Computed values

r2SCAN gives the (010) surface of cotunnite-type CaH2 [Pnma] (7.1 Å film) a distance between the film's outermost nuclei of 6.024 Å and a shortest distance between two atoms of 2.142 Å. PBEsol gives a (110)-oriented surface of Ca3 H2 Sn1 [#63] (film thickness 6.9 Å) a distance between the film's outermost nuclei of 5.725 Å and a shortest distance between two atoms of 2.200 Å.